Calculated properties

Compound	Space group	System	Functional	Remark	Result
1T-PtSe$_2$ monolayer, free-standing, with adjacent upper-face and lower-face Se vacancies at minimum separation and one Nb atom	-	where it lands, in a periodic sheet of 46 atoms	HSE06+rVV10 on r2SCAN+rVV10 geometries	-	HOMO energy relative to the vacuum level on the atom's side -5.55 eV; LUMO level, with the atom-side vacuum level as zero -4.71 eV
N$_2$TaTi	I4$_1$/amd, no. 141	substitutional vanadium on the tantalum site, an ordered alloy	r²SCAN	not checked against measurements	heat of solution of vanadium (references: bulk V and bulk Ta) -0.65 eV
reaction 3 Mo((CH3)3CN)2(N(CH3)2)2(g) + 5 SiCl4(g) → Mo3Si(s) + 6 CH3C(CH2)CH3(g) + 6 CH3NCH2(g) + 4 SiCl2(g) + 3 N2(g) + 12 HCl(g)	-	-	RPBE//rev-vdW-DF2	this method missed its lab check, putting depositions too far uphill	electronic energy of reaction 20.01 eV; Gibbs free energy of reaction at 200 °C and 1 bar partial pressure of each gas 0.44 eV; Gibbs free energy of reaction at 300 °C and 1 bar partial pressure of each gas -3.13 eV; Gibbs free energy of reaction at 400 °C and 1 bar partial pressure of each gas -6.70 eV
amorphous InGaZnO_x (In/Ga/Zn molar ratio 1/4/1)	-	O atom (bonded to 3 Ga and 1 Zn; 2.72 Å from the defect) at interstitial H (charge -1; as a hydroxyl; nearest metals Ga at 2.4 Å, Ga at 2.5 Å, In at 2.5 Å, Ga at 3.3 Å and Ga at 3.5 Å)	LAK on r2SCAN geometries	such values missed their lab check; a learned potential made the glass; the structure isn't a minimum in HSE06; metals trap two of the electrons, and in HSE06 such forms are almost never as stable as charge +1; includes a lasting rearrangement of the glass	¹⁷O quadrupole coupling C_Q (eQV_zz/h) -1.64 MHz